At the r²SCAN+rVV10 level, a ferroelectric Pca2_1 Hf$_{0.5}$Zr$_{0.5}$O$_2$(001) film sandwiched between N-terminated TiN(111) electrodes under short-circuit conditions (8 cation planes thick, ordered alloy, rock-salt TiN strained to fit the film, abrupt single-domain model, polarization counted from cubic fluorite, with 1/2 O added for each outermost cation at its top interface, polarized toward the top interface, at the interface that the polarization points away from) (remark: not checked against measurements; an electrode reconstructed) shows a 2D density of O(film)···Ti(electrode) close contacts of 8.8 per nm², a shortest O(film)–Ti(electrode) distance of 1.96 Å, an average length of interfacial contacts between O atoms of the film and Ti atoms of the electrode of 2.10 Å, a 2D density of Hf(film)···Ti(electrode) close contacts of 5.0 per nm², a shortest Hf(film)–Ti(electrode) distance of 3.12 Å and an average length of interfacial contacts between Hf atoms of the film and Ti atoms of the electrode of 3.51 Å.